DFT results

crystal & space group & system & functional & remark & result \\
\hline
Zr$_5$CoPb$_3$ & P6$_3$/mcm, No. 193 & Cu-for-Co substitution, site fraction 1/4 & DFT (PBEsol) & - & density of states N(E) averaged over approximately E$_F$ ± 0.4 eV 0.868 states/eV per atom \\
A15 Mo3Ge & Pm-3n & Sb substituting for Mo, 1 in 24 & DFT (PBEsol) & - & energy of substitution 2.95 eV \\
Cs$_2$PbPdCl$_6$ & Fm-3m, No. 225 & - & DFT (r2SCAN) & - & cell parameter a 10.60 Å \\
ScInTe$_3$ & Cc, No. 9 & Mn-for-Sc substitution, site fraction 1/6 & PBE0 & doubtful: the moment doesn't fit the electron count, so bands are partly filled on this k-mesh & computed largest E$_g$ near the Fermi energy 1.137 eV; computed occupied-unoccupied gap 0.000 eV; total magnetization of the cell 4.25 μB; largest local magnetic moment (spin contribution) 4.370 μB \\
TlNbOF4 & C2 & (100) surface, 4.6 Å film & HISS & doubtful: it includes the strain energy of another functional's geometry & E$_{surf}$ 0.14 J m-2 \\
Fe$_2$Al & I4$_1$/amd, No. 141 & (001) surface plane, slab thickness = 5.6 Å & DFT (r2SCAN) & - & E$_{surf}$ 1.79 J m-2 \\
Sr2Pd2CuGe3 & Pm & - & hybrid DFT (HSE06) & - & density of states N(E) averaged over approximately E$_F$ ± 0.4 eV 0.392 states/eV per atom \\
Nb2WCrC2 & #99 & - & MS1 & - & density of states N(E) averaged over approximately E$_F$ ± 0.4 eV 0.493 states/eV per atom \\
ZrTaNb2 & P4/mmm & neutral Zr vacancy, 32-atom cell & MGGAC & - & density of states N(E) averaged over approximately E$_F$ ± 0.4 eV 1.285 states/eV per atom \\
Mg2CdHgZn4Te8 & Amm2 & - & SG4 & - & mean atomic volume 30.7 Å³ per atom \\
Ti$_5$Ge & Cmmm, No. 65 & - & TM & - & density of states N(E) averaged over approximately E$_F$ ± 0.2 eV 1.041 states/eV per atom \\
Y$_3$MoC$_3$ & Cmcm, No. 63 & neutral Y-site vacancy (site 1 of 2), 28 atoms per supercell, pure elements as reference & r2SCAN+SOC & doubtful: it includes the strain energy of another functional's geometry & defect formation energy 4.26 eV \\